| Formula | Symmetry | Case | Theory | Remark | Surface energy per unit area [J m⁻²] |
|---|---|---|---|---|---|
| PtNiAl2 | Pmn21 | (100) surface, 6.2 Å film | PET-OMAD-S (machine-learned potential) | - | 1.72 |
| HgAg2SiTe4(100) surface | #121 | 6.3-Å-thick slab | rev-vdW-DF2 | doubtful: it includes the strain energy of another functional's geometry | 0.43 |